| Formula | Space group | System | Functional | Result | measured |
|---|---|---|---|---|---|
| cubic CaB6 (calcium boride) | Pm-3m, no. 221 | +2.4% biaxial strain in the (110) plane | GGA-PBE | density 2.369 g/cm3; avg. NN distance rNN 1.884 Å; distance from boron to the closest atom in its first coordination shell 1.682 Å; longest center-to-vertex distance in the B coordination polyhedron 1.769 Å; out-of-plane strain ε⊥ for the (110) orientation -1.692 % | unstrained CaB6 (Pm-3m): density = 2.45 g/cm³ |
| CuSn3 | P63/mmc | - | GGA-PBEsol | density 7.366 g/cm3; avg. NN distance rNN 2.722 Å; cell parameter a 7.480 Å; lattice constant c 3.904 Å; average nearest-neighbor distance at the 12-coordinate Sn site 3.314 Å | - |
| orthorhombic Na2AgF4 (sodium silver fluoride) | Cmmm, no. 65 | - | GGA-PBE | density 3.380 g/cm3; avg. NN distance rNN 2.160 Å; cell parameter a 6.261 Å; unit-cell edge length b 9.854 Å; lattice constant c 3.660 Å; average nearest-neighbor distance at the 4-coordinate Na site 2.232 Å | - |
| tetragonal Ni3Ag3Sb2 (nickel silver antimonide) | P4mm, no. 99 | - | GGA-PBEsol | density 9.918 g/cm3; avg. NN distance rNN 2.660 Å; cell parameter a 3.955 Å; lattice constant c 7.954 Å; average distance from the Ni site to its first coordination shell 2.674 Å | - |
| LuAlO3 | R3m | - | GGA-PBEsol | density 7.334 g/cm3; avg. NN distance rNN 1.925 Å; cell parameter a 3.348 Å; lattice constant c 17.49 Å; average nearest-neighbor distance at the 6-coordinate Lu site 2.211 Å | LuAlO3 (perovskite, Pnma): density = 8.34 g/cm³ (single crystal) |
| Nb | Im-3m | +0.75% biaxial strain in the (001) plane | GGA-PBEsol | density 8.764 g/cm3; avg. NN distance rNN 2.839 Å; distance from niobium to the closest atom in its first coordination shell 2.839 Å; longest center-to-vertex distance in the Nb coordination polyhedron 2.839 Å; out-of-plane strain ε⊥ for the (001) orientation -0.804 % | unstrained Nb (bcc (A2), Im-3m): density = 8.578 g/cm³ (293 K) |
| hexagonal MoZrN2 (molybdenum zirconium nitride) | P-6m2, no. 187 | - | LDA | density 8.506 g/cm3; avg. NN distance rNN 2.165 Å; cell parameter a 2.961 Å; lattice constant c 5.532 Å; average nearest-neighbor distance at the 6-coordinate Mo site 2.128 Å | - |
| rhombohedral CuAl4 intermetallic | R-3m, no. 166 | - | GGA-PBE | density 3.704 g/cm3; avg. NN distance rNN 2.696 Å; cell parameter a 2.830 Å; lattice constant c 33.24 Å; average nearest-neighbor distance at the 6-coordinate Cu site 2.607 Å | - |
| B2 TiCu | - | started as P4/mmm | GGA-PBE | density 6.289 g/cm3; avg. NN distance rNN 2.673 Å; cell parameter a 3.087 Å; minimum distance from Cu to any other atom 2.673 Å | TiCu (amorphous): density = 6.25 g/cm³ |
| orthorhombic Al3N2P | Amm2, no. 38 | - | r2SCAN+D3(BJ) | density 2.137 g/cm3; avg. NN distance rNN 1.928 Å; cell parameter a 7.272 Å; unit-cell edge length b 3.351 Å; lattice constant c 17.85 Å; average distance from the Al site to its first coordination shell 1.941 Å | - |
| Ag8S | Immm | started as Imm2 | r²SCAN | density 8.531 g/cm3; avg. NN distance rNN 2.554 Å; cell parameter a 6.009 Å; unit-cell edge length b 7.360 Å; lattice constant c 7.879 Å; minimum distance from Ag to any other atom 2.384 Å | - |
| monoclinic CdHgZnSe3 (cadmium mercury zinc selenide) | Cm, no. 8 | - | r²SCAN | density 6.331 g/cm3; avg. NN distance rNN 2.524 Å; cell parameter a 14.05 Å; unit-cell edge length b 4.219 Å; lattice constant c 6.024 Å; conventional unit cell angle β 115.3 degrees | - |
| perovskite potassium trifluoromagnesate | - | -1.5% uniaxial strain along [110] | GGA-PBEsol | density 3.185 g/cm3; avg. NN distance rNN 2.144 Å; distance from potassium to the closest atom in its first coordination shell 2.775 Å; longest center-to-vertex distance in the K coordination polyhedron 2.829 Å; mean ε_trans 0.367 % | unstrained KMgF3 (cubic perovskite, Pm-3m): density = 3.188 g/cm³ (293 K, X-ray density) |
| NaLaHf2O6 | I-42m | - | r²SCAN | density 7.753 g/cm3; avg. NN distance rNN 2.159 Å; cell parameter a 5.654 Å; lattice constant c 8.240 Å; average nearest-neighbor distance at the 6-coordinate Hf site 2.064 Å | - |
| tetragonal LiCuIn2S4 (lithium copper indium sulfide) | I-4, no. 82 | - | GGA-PBE | density 3.949 g/cm3; avg. NN distance rNN 2.391 Å; cell parameter a 5.641 Å; lattice constant c 11.32 Å; average nearest-neighbor distance at the 4-coordinate S site 2.447 Å | - |
| orthorhombic Ge5Sn | Imm2, no. 44 | - | GGA-PBE | density 5.161 g/cm3; avg. NN distance rNN 2.524 Å; cell parameter a 4.177 Å; unit-cell edge length b 12.54 Å; lattice constant c 5.921 Å; average nearest-neighbor distance at the 4-coordinate Sn site 2.662 Å | - |
| tetragonal LaRhSn3 intermetallic | I4mm, no. 107 | - | r²SCAN | density 7.905 g/cm3; avg. NN distance rNN 2.746 Å; cell parameter a 4.785 Å; lattice constant c 10.97 Å; average distance from the Sn site to its first coordination shell 2.886 Å | - |
| hexagonal NaLaCu10 intermetallic | P6/mmm, no. 191 | - | GGA-PBEsol | density 7.554 g/cm3; avg. NN distance rNN 2.536 Å; cell parameter a 5.026 Å; lattice constant c 8.013 Å; average distance from the Cu site to its first coordination shell 2.487 Å | - |
| hexagonal CoAg intermetallic | P-6m2, no. 187 | spins alternating (10-10) planes | GGA-PBEsol | density 10.10 g/cm3; avg. NN distance rNN 2.611 Å | - |
| CdS | P63mc | - | GGA-PBE | density 4.588 g/cm3; avg. NN distance rNN 2.570 Å; cell parameter a 4.199 Å; lattice constant c 20.55 Å; average nearest-neighbor distance at the 4-coordinate Cd site 2.570 Å | CdS (greenockite, hexagonal, P63mc): density = 4.82 g/cm³ |
| trigonal SnGe4C | P3m1, no. 156 | - | r²SCAN | density 5.521 g/cm3; avg. NN distance rNN 2.270 Å; cell parameter a 3.884 Å; lattice constant c 9.696 Å; average nearest-neighbor distance at the 4-coordinate C site 2.225 Å | - |
| Heusler Co2MnGa | - | - | GGA-PBEsol | density 8.904 g/cm3; avg. NN distance rNN 2.449 Å; cell parameter a 5.656 Å; average nearest-neighbor distance at the 8-coordinate Co site 2.449 Å | a = 5.77 Å (L21, 298 K) |
| cubic BaFeO3 | Pm-3m | -0.5% biaxial strain in the (001) plane | GGA-PBEsol | density 6.840 g/cm3; avg. NN distance rNN 2.099 Å; distance from iron to the closest atom in its first coordination shell 1.936 Å; longest center-to-vertex distance in the Fe coordination polyhedron 1.953 Å; out-of-plane strain ε⊥ for the (001) orientation 0.421 % | unstrained BaFeO3 (perovskite type): density = 6.303 g/cm³ (X-ray cell volume) |
| Sn2PbSeTe2 | P-3m1 | - | GGA-PBE | density 6.756 g/cm3; avg. NN distance rNN 3.141 Å; cell parameter a 4.485 Å; lattice constant c 10.99 Å; average nearest-neighbor distance at the 6-coordinate Pb site 3.264 Å | - |
| rhombohedral CaNi4O8 (calcium nickel oxide) | R-3m, no. 166 | - | GGA-PBEsol | density 4.393 g/cm3; avg. NN distance rNN 1.922 Å; cell parameter a 5.655 Å; lattice constant c 16.50 Å; average nearest-neighbor distance at the 6-coordinate Ni site 1.900 Å | - |
| rhombohedral ordered Sn0.25Si0.75O2 | R3m, no. 160 | - | LDA | density 2.380 g/cm3; avg. NN distance rNN 1.626 Å; cell parameter a 5.410 Å; lattice constant c 27.32 Å; average nearest-neighbor distance at the 4-coordinate Sn site 1.871 Å | - |
| orthorhombic HfSn3Se8 (hafnium tin selenide) | Cmmm, no. 65 | - | GGA-PBEsol | density 6.405 g/cm3; avg. NN distance rNN 2.786 Å; cell parameter a 10.35 Å; unit-cell edge length b 11.22 Å; lattice constant c 5.207 Å; average nearest-neighbor distance at the 8-coordinate Sn site 2.996 Å | - |
| AuPdSn2 | P-3m1 | - | GGA-PBE | density 10.21 g/cm3; avg. NN distance rNN 2.799 Å; cell parameter a 4.212 Å; lattice constant c 5.727 Å; average nearest-neighbor distance at the 8-coordinate Pd site 2.799 Å | - |
| rutile vanadium(IV) oxide | P42/mnm, no. 136 | - | GGA-PBEsol | density 4.762 g/cm3; avg. NN distance rNN 1.907 Å; cell parameter a 4.540 Å; lattice constant c 2.806 Å; average nearest-neighbor distance at the 6-coordinate V site 1.911 Å | density = 4.65 g/cm³ (C4 (rutile type)), a = 4.555, c = 2.851 Å (rutile, metallic phase, above transition temperature) |
| Au6GaAlCl12 | R-3m | - | GGA-PBEsol | density 6.193 g/cm3; avg. NN distance rNN 2.426 Å; cell parameter a 8.232 Å; lattice constant c 23.36 Å; average distance from the Cl site to its first coordination shell 2.340 Å | - |
| trigonal ordered In0.75Ga0.25N | P3m1, no. 156 | - | GGA-PBEsol | density 6.746 g/cm3; avg. NN distance rNN 2.072 Å; cell parameter a 3.448 Å; lattice constant c 11.24 Å; average nearest-neighbor distance at the 4-coordinate N site 2.111 Å | - |
| monoclinic W2Re2SeTe7 | Pm, no. 6 | - | rev-vdW-DF2 | density 9.387 g/cm3; avg. NN distance rNN 2.675 Å; cell parameter a 6.268 Å; unit-cell edge length b 3.437 Å; lattice constant c 14.09 Å; conventional unit cell angle β 93.95 degrees | - |